Calculated properties

ZnHf4N3 [P63/mmc]
functional: r²SCAN
calculated E_gap: 0.00 eV

(331)-oriented Ca₇MgF₁₆ surface [Fm-3m]
functional: r²SCAN
E_surf: 0.60 J m-2

(103)-oriented YRh₂Ge₂ surface [I4/mmm]
functional: PBEsol
E_surf: 1.44 J m-2

LiBC [P63/mmc]
functional: r2SCAN+rVV10
density ρ: 2.18 g/cc
E_hull (compound itself excluded from the hull): -88 meV/atom
cohesive energy: 5.65 eV per atom

(102)-oriented LuTa₃O₉ surface [P2₁/m]
functional: r2SCAN+rVV10
E_surf: 1.30 J m-2

La3N2Cl3 [Cmcm]
functional: r2SCAN+rVV10
density ρ: 4.89 g/cc
E_hull (compound itself excluded from the hull): -23 meV/atom
cohesive energy: 5.65 eV per atom

BaThO3 [Pm-3m]
functional: r²SCAN
incompressibility: 120 GPa

Tl₂ZnCl₈ [C2/m]
functional: HSE06
calculated E_gap: 2.99 eV

In₂TeSe₂ [I4₁md], carriers: electrons
functional: HSE06 with spin-orbit coupling where it matters, at 300 K
conduction-band DOS effective mass from HSE06: 0.20 m_0

L12 MnNi₃
functional: r²SCAN
E_f: -0.20 eV per atom

Hf2Te3 [R-3]
functional: r²SCAN
density ρ: 8.74 g/cc
E_hull (compound itself excluded from the hull): 19 meV/atom
cohesive energy: 4.81 eV per atom
DOS at E_F: 0.39 per eV per atom

Li₃SmCl₆ [R3]
functional: HSE06
remark: 4f levels left out
calculated E_gap: 6.28 eV